Computed values

SrNiRuGe₂ (space group I4̄m2, No. 119) | DFT (r2SCAN) | average DOS within approximately ±0.2 eV of the Fermi level: 0.327 states/eV per atom
Mg₃Pd₄In₂ (space group P3̄m1, No. 164) | vdW-DF-cx | average DOS within approximately ±0.2 eV of the Fermi level: 0.354 states/eV per atom